We ran r2SCAN+rVV10 on KSn₃Cl₇ [C2/m] and found that its average electron effective mass is 0.57 mₑ.